At the r²SCAN level, CoNiAgAl (Pmm2) shows a magnetic moment per atom of 0.55 μ_B/atom.
At the DFT-LDA level, AlHf4N4 (I4/m) shows a density of states within about 0.2 eV of the Fermi energy of 0.434 states/eV per atom.
According to GGA-PBEsol, O6TaVZn (P1) (+1% (001) biaxial strain) has a lowest zone-centre optic mode frequency (negative when imaginary) of 61.98 cm-1, a ⟨ε_∞⟩ of 3.986 and an orientationally averaged refractive index in the long-wavelength limit of 1.997.
According to r²SCAN, defect chalcopyrite Ga2MnSe4 (-2.4% (001) biaxial strain) has a lowest zone-centre optic mode frequency (negative when imaginary) of 74.35 cm-1.
According to HISS+SOC, Mg5Te6Zn (P-31m) has a calculated lowest direct band-gap energy E_dir of 0.524 eV.
According to WC, HgNi2Pt8Zn (I4/mmm) has a magnetic moment per atom of 0.24 μ_B/atom.
According to mBEEF, As2BaCu2La (P-3m1) (remark: doubtful: it includes the strain energy of another functional's geometry) has a formation enthalpy of -0.95 eV per atom.
At the PBE0 level, SSeSn5Te3 (Cm) shows a volume of 30.6 Å^3/atom.